Calculated properties

With optB88-vdW on rev-vdW-DF2 geometries, we obtain for an ordered monolayer of the thiol C10H5F17S (R-SH → RS* + H*, R = 1H,1H,2H,2H-perfluorodecyl, H* on a surface anion) on bare AlN(10-10) (2.59 molecules per nm², 2 per cell) (remark: not checked against measurements; a packing with broken molecules is lower, so the layer may not last) a monolayer formation energy per molecule from the uncoated substrate and the vapor (negative values favorable) of -4.15 eV.

Calculations on a Cl atom (in Cl4W; bonded to W, and to Pd of the surface; one of 3 alike) of the adsorbed product of the step WCl5 → WCl4* + Cl* on pristine palladium (111) substrate (θ = 0.95 nm⁻²) with RPBE ΔSCF on r²SCAN+rVV10 geometries (remark: not checked against measurements; the product may have lower forms) yield a Cl 2p3/2 binding energy shift relative to Cl bonded to H in gas-phase HCl (work function of the adsorbate-free surface added) of -4.08 eV.

Calculations on diffusion of the interstitial N along the Σ5 (310)[001] symmetric tilt grain boundary in fluorite NiSi2 with DFT-r2SCAN (remark: not checked against measurements) yield a migration barrier along [001] of 1.73 eV, a migration barrier along [13̄0] of 1.88 eV, a lowest-direction migration energy relative to bulk of 1.32 eV and a migration barrier in the easiest direction minus the bulk's, plus the segregation energy of -0.65 eV.

Calculations on the ligand transfer F* + Ga(CH3)3 → CH3* + GaF(CH3)2, which hands CH3 to a top Zr atom (originally bonded to 6 F) on (100) face of β-ZrF₄ (surface unit cell of 1.54 nm²) with RPBE//r²SCAN+rVV10 (remark: not checked against measurements) yield an adsorption energy of the unreacted molecule (negative = exothermic) of 0.39 eV, an E_rxn, isolated reactants to isolated products of 1.15 eV, an energy of the adsorbed products relative to the separated reactants, before desorption of 0.43 eV and a desorption energy (E_des) of the gas-phase product of 0.72 eV.

Calculations on the gas-phase reaction Si(OCH3)3(CH2CH2CH3) + SiCl(OSiH3)3 → SiCl(OCH3)2(CH2CH2CH3) + Si(OCH3)(OSiH3)3 (second reactant: a molecular model of a chloride; surface modeled: silica) with PBE0-D3(BJ)//ωB97X-D3(BJ) (remark: not checked against measurements) yield an enthalpy change of the reaction at 298 K of -16.9 kJ/mol.

With PBEsol on r²SCAN geometries, we obtain for a recoiling As atom in AlAs (F-43m) (bonded to 4 Al, 144-atom cell at 0 K, kicked along [0.17 -1 0.01], 48° from pointing at a bonded neighbour, on a line that passes 1.6 Å from the Al atom 4.4 Å ahead, one trajectory after a recoil of 17.2 eV) (remark: not checked against measurements) a stored energy E_stored of the displacement damage after structural relaxation of 6.72 eV.

Calculations on a substitutional N impurity at the O site in hafnon (HfO₄Si) with r²SCAN with HSE06 band edges (remark: an unsure finite-size correction; the carriers may be the host's own; a charge may not be stable; the host's gap may be too narrow; this method missed its lab check) yield a (5+/4+) thermodynamic transition level above the valence band edge of 0.33 eV and a (5+/4+) thermodynamic transition level below the conduction band edge of 6.91 eV.

Calculations on nitrogen substituted on the oxygen site at the 180° domain wall on (010) in ferroelectric Pca2_1 ZrO₂ (tetragonal mode in phase across the wall, in-register polar layers, -1 charge state, defect position (0.25, 0.25, 0.25) in nonpolar parent cell units, O site of coordination number 4, one defect every 54 Å² of wall) with PBEsol on r²SCAN+rVV10 geometries (remark: not checked against measurements; uncorrected for its images' field, which can attract the wall) yield a defect binding energy at the domain wall, where positive values favour binding of -0.002 eV and an unsigned energy difference of the defect between the two domains of 0.002 eV.

With r²SCAN with semicore states, we obtain for a Ga atom (bonded to 4 O at 1.79 to 1.89 Å) in amorphous In-Ga mixed oxide with a molar In-to-Ga ratio of 1:2 (defect-free, melt-quenched sample 3) (remark: such values missed their lab check; a learned potential made the glass) a C_Q (e²qQ/h) of ⁷¹Ga of -17.9 MHz.

With DD-r²SCAN, we obtain for a substitutional vanadium impurity at the B site in cubic AsB (#216) (spin state with total moment 2 μB for defect charge 0 and 3 μB for defect charge -1, metastable form of the defect at charge -1) (remark: such values missed their lab check) an E_rel (q = 0, from the q = -1 geometry) of 0.24 eV, a SHR in charge state 0, from the geometry of charge state -1 of 16, an effective mode energy in charge state 0, one-dimensional 0/-1 configuration coordinate of 15 meV, an E_rel (q = -1, from the q = 0 geometry) of 0.21 eV, a SHR in charge state -1, from the geometry of charge state 0 of 15 and an effective mode energy in charge state -1, one-dimensional 0/-1 configuration coordinate of 14 meV.

Calculations on the reaction HCOOH* → COOH* + H* on Mo(321) precovered with 1.8 acac per nm² (1.67 nm² cell, acac: acetylacetonate) with optB88-vdW//rev-vdW-DF2 (remark: not checked against measurements; the layer has a lower arrangement that the search missed) yield a reaction energy for separately adsorbed reactants and products of -0.63 eV.

With r²SCAN with a full core hole, we obtain for an O atom (of a hydroxyl; neighbours In at 2.13 Å (which has 6 O), In at 2.13 Å (5 O); H at 0.972 Å; 0.97 Å from the defect) at interstitial H (charge +1; as a hydroxyl; nearest metals In at 2.6 Å, In at 2.7 Å, Zn at 2.8 Å, Zn at 3.0 Å and In at 3.1 Å) in low-density a-InGaZnO₄ (ρ = 5.53 g/cm³) (spectrum broadened by 1 eV, photon energies calibrated using the experimental ZnO peak) (remark: such values missed their lab check; a learned potential made the glass) an O K-edge XANES onset energy at σ = 0.25 Mb of 533.65 eV, an absorption-weighted mean photon energy ⟨E⟩ at the O K edge from 528 to 548 eV of 539.05 eV, an energy position of peak 1 of 2 in the O K-edge X-ray absorption near-edge structure of 535.4 eV and an energy of the 2nd of 2 maxima in the oxygen K-edge X-ray absorption spectrum of 538.6 eV.

With B3LYP-D4/C-PCM, we obtain for the second transition state in the aqueous cleavage of the Hf-N bond of Hf(OH)3-NHHf(OH)3 (a cluster model of the oxidised surface of a nitride of Hf) by H2O2 (keeping its O-O bond) (3 further explicit waters, etchant at 1 mol/L, a path on which the metal first binds the new group; at this point: H transfer) a Hf–N_LG distance (LG: leaving group) of 2.299 Å and a magnitude of the imaginary vibrational frequency of 370 cm-1.

With DD-r²SCAN, we obtain for C on Al's site next to Ga on Al's site in α-Al2O3 (R-3c) (in its lowest form at each charge) (remark: not checked against measurements) a (2+/+) thermodynamic transition level above the valence band edge of 1.68 eV, a pressure coefficient of ε(+2/+1) − EV of -9 meV/GPa and a pressure coefficient of the energy separation from the (+2/+1) level up to the CBM of 60 meV/GPa.

Calculations on a Ga atom (bonded to 4 O; 3.96 Å from the defect) at interstitial H (charge -1; as a hydroxyl; nearest metals Ga at 2.4 Å, Ga at 2.6 Å, Zn at 2.6 Å, Ga at 2.7 Å and Zn at 2.9 Å) in amorphous Ga-Zn mixed oxide with a molar Ga-to-Zn ratio of 5:1 with DFT-r2SCAN (remark: such values missed their lab check; a learned potential made the glass; metals trap two of the electrons; includes a lasting rearrangement of the glass) yield a C_Q (e²qQ/h) of ⁷¹Ga of 10.5 MHz and an electric-field-gradient (EFG) asymmetry η of 0.73.

Calculations on an ordered monolayer of the phosphonic acid C18H39O3P (R-PO(OH)2 → RPO3H* + ½ H2, R = octadecyl) on pristine (0001) facet of Ru (2-molecule cell, 4.54 molecules/nm²) with r²SCAN+rVV10 on rev-vdW-DF2 geometries (remark: not checked against measurements) yield a monolayer formation energy per molecule from the uncoated substrate and the vapor (negative values favorable) of -3.93 eV and a bare-surface work function Φ0 of 5.16 eV.